Calculated properties

| crystal | symmetry | case | functional | remark | result |
|---|---|---|---|---|---|
| monoclinic HfO₂ | P2₁/c | Si substitutional on Hf paired with the Hf vacancy (Si_Hf–V_Hf), charge -3, C1 symmetry, local vibrational mode: the highest of 3, mainly a stretch of O-Si | RPBE at r²SCAN's lattice | its lab check passed, but had no case like this | harmonic wavenumber 1074 cm-1 |
| amorphous In-Ga-Zn oxide (In:Ga:Zn = 2:3:1) | - | O atom (bonded to 1 Ga and 2 Zn at 1.77 to 1.88 Å), defect-free, quenched sample 7 | r²SCAN with semicore states | such values missed their lab check; a learned potential made the glass | nuclear quadrupole coupling constant C_Q of ¹⁷O 4.23 MHz |